Simulation summary

According to r2SCAN+U, CaCdCoF6 [P-31c] has an average volume of calcium atoms by Bader partitioning of 11.8 Å3, an average volume of cadmium atoms by Bader partitioning of 14.7 Å3, an average volume of cobalt atoms by Bader partitioning of 9.3 Å3 and an average volume of fluorine atoms by Bader partitioning of 14.8 Å3.
At the r2SCAN+rVV10 level, Ag2AlCl6 [C2/c] shows an average volume of silver atoms by Bader partitioning of 17.4 Å3, an average volume of aluminum atoms by Bader partitioning of 4.6 Å3 and an average volume of chlorine atoms by Bader partitioning of 29.2 Å3.
At the r²SCAN level, Ba8ZrTi7O24 [I4mm] shows an average volume of barium atoms by Bader partitioning of 20.7 Å3, an average volume of zirconium atoms by Bader partitioning of 9.8 Å3, an average volume of titanium atoms by Bader partitioning of 7.1 Å3 and an average volume of oxygen atoms by Bader partitioning of 12.6 Å3.
According to r²SCAN, Cs7Au4F [C2/m] has an average volume of cesium atoms by Bader partitioning of 43.4 Å3, an average volume of gold atoms by Bader partitioning of 51.0 Å3 and an average volume of fluorine atoms by Bader partitioning of 21.4 Å3.
At the r²SCAN level, TaRuRhZn [F-43m] shows an average volume of tantalum atoms by Bader partitioning of 12.6 Å3, an average volume of ruthenium atoms by Bader partitioning of 17.1 Å3, an average volume of rhodium atoms by Bader partitioning of 17.1 Å3 and an average volume of zinc atoms by Bader partitioning of 11.0 Å3.
According to r²SCAN, AgAs2O6 [C2/m] has an average volume of silver atoms by Bader partitioning of 15.0 Å3, an average volume of arsenic atoms by Bader partitioning of 5.9 Å3 and an average volume of oxygen atoms by Bader partitioning of 12.0 Å3.
According to r²SCAN, Cu2Au2Zn [C2/m] has an average volume of copper atoms by Bader partitioning of 11.8 Å3, an average volume of gold atoms by Bader partitioning of 18.6 Å3 and an average volume of zinc atoms by Bader partitioning of 11.3 Å3.
According to r²SCAN, Mg5RhCu4 [P4/mmm] has an average volume of magnesium atoms by Bader partitioning of 5.7 Å3, an average volume of rhodium atoms by Bader partitioning of 26.1 Å3 and an average volume of copper atoms by Bader partitioning of 24.1 Å3.